With r2SCAN on r2SCAN+rVV10 geometries, we obtain for a surface O atom (bonded to 3 La, and to N of the adsorbate; 0.6 Å above the adsorbate-free surface's top heavy atom) beside reacted NF3 (split into NO (with O from the slab, on La and O) and 3 × F (on La)) on hexagonal La2O3 with a bare (0001) surface (at a coverage of 0.83/nm²) (remark: other products may be lower; a little less sure, as it converged slowly) a Bader charge of O (with the core hole, counting its charge) of -0.49 e. With r2SCAN on r2SCAN+rVV10 geometries, we obtain for a surface O atom (bonded to H and 2 Al, and to Ta of the adsorbate; donating 2 H bonds to O; 0.1 Å above the adsorbate-free surface's top heavy atom; one of 2 alike) beside the adsorbed product of the step O-H* + Ta(NtBu)(NEt2)3 → O-Ta(NtBu)(NEt2)2* + HNEt2 on hydroxylated α-Al2O3(0001) (15.3 bridging OH/nm²) (at a coverage of 0.73/nm²) (remark: the product may have lower forms) a Bader charge of O (ground state) of -1.51 e, a Bader charge of O (with the core hole, counting its charge) of -0.94 e and a range of the initial-state O 1s shifts over the like atoms (highest less lowest) of 0.23 eV.